| Compound | Space group | System | Method | Remark | Computed VBM–CBM gap [eV] | measured |
|---|---|---|---|---|---|---|
| Al₂PBr | R3m | - | PBEsol+D3 | - | 0.45 | - |
| Y₃AlN₄ | P3m1 | keeping the In₃AlN₄ lattice | HSEsol | - | 3.11 | - |
| NaVPO₅ | C2/c | ferromagnetically ordered | r2SCAN+rVV10 | doubtful: the gap is so narrow that the bands may be crossed or inverted | 0.04 | - |
| anatase HfO2 | I41/amd | -3% biaxial strain in the (001) plane | PBE0@PBE | - | 7.39 | unstrained HfO2 (phase not stated): band gap 5.6 eV |
| stannite CZTS | - | - | RPBE | - | 0.00 | - |
| ordered YSc₁.₅Al₀.₅N₃ | P3m1 | +1.5% biaxial strain in (0001), no Poisson relaxation | DFT-LDA | - | 0.00 | - |
| GeSi2N4 | P21/m | -0.8% uniaxial strain along [010] | HSE06@PBE | - | 5.30 | - |
| Cu₃In | P3̄m1 | - | WC | - | 0.00 | - |